| crystal | space group | case | method | remark | formation energy [eV] |
|---|---|---|---|---|---|
| MgSc$_2$In | Cmcm, No. 63 | neutral $\mathrm{V_{Sc}}$ center, 32-atom host supercell, chemical potentials taken from the elemental phases | HSE06 | doubtful: it includes the strain energy of another functional's geometry | 1.49 |
| ordered Cd$_{0.25}$Zn$_{0.75}$S$_{0.75}$Te$_{0.25}$ | R3m, No. 160 | neutral $\mathrm{Te_{Zn}}$ center, 32-atom host supercell, chemical potentials taken from the elemental phases | PBEsol | - | 3.12 |